Calculated properties

We ran DFT-r2SCAN on an O vacancy with added 2 H near the interface of SiO2 on the polar faces of 4H-SiC (0.9 Å into the amorphous SiO2 from interface 1, the Si face, (0001), of 4H-SiC against SiO2) (remark: one site in one model; a metastable level in HSE06; the passivant doesn't stay bonded at the defect; the same calculation in HSE06 missed its lab check) and found that its thermodynamic charge-state transition energy (+2/+1) measured from the valence band top of 4H-SiC is 1.99 eV.